DFT results

1. a-InGaZnO₄ at a low density of 4.75 g/cm³, In atom (neighbours O at 2.03, 2.08, 2.10, 2.27 and 2.34 Å; nearest metal Zn at 2.93 Å; 2.61 Å from the defect) at interstitial H (charge +1; as a hydroxyl; nearest metals In at 2.6 Å, In at 2.6 Å, In at 3.0 Å, Ga at 3.0 Å and Zn at 3.3 Å): HSE06 ΔSCF on r2SCAN geometries (remark: not checked against measurements; a learned potential made the glass; without the cell's charged background, about 0.2 eV higher per unit of positive charge) core-level In 3d binding-energy shift (relative to its element's mean in the defect-free film) 0.05 eV
2. bare Cu(111), (cyclopentadienyl)tris(dimethylamido)hafnium adsorbed, 0.88 nm² cell: rev-vdW-DF2//r2SCAN+rVV10 (remark: this method missed its lab check on desorption; crowded by its periodic images) molecular adsorption energy (negative if bound) -0.80 eV